{"compound": "GaGe3C3N", "space_group": "Pm", "method": "hybrid DFT (HSE06)", "cell volume per atom [Å³ per atom]": 11.7}
{"compound": "FrK2Ag2AuBi2", "space_group": "C2/m, No. 12", "method": "DFT-PBEsol", "cell volume per atom [Å³ per atom]": 32.6}
{"compound": "NiPdSn8", "space_group": "C222, No. 21", "method": "BEEF-vdW", "cell volume per atom [Å³ per atom]": 24.9}
{"compound": "Mn4SiGe3", "space_group": "R3", "method": "DFT-PBEsol", "cell volume per atom [Å³ per atom]": 12.1}
{"compound": "Fe9Al2In10", "space_group": "C2, No. 5", "method": "PET-OMat-S (machine-learned potential)", "cell volume per atom [Å³ per atom]": 17.3}
{"compound": "Y3RhNi", "space_group": "P21/m, No. 11", "method": "DFT-PBEsol", "cell volume per atom [Å³ per atom]": 22.2}
{"compound": "Sc4Pt2CuZn", "space_group": "C2/m, No. 12", "method": "PET-OMAD-S (machine-learned potential)", "cell volume per atom [Å³ per atom]": 17.1}
{"compound": "GdFe2B2", "space_group": "I4/mmm, No. 139", "method": "DFT (r2SCAN)", "cell volume per atom [Å³ per atom]": 12.5}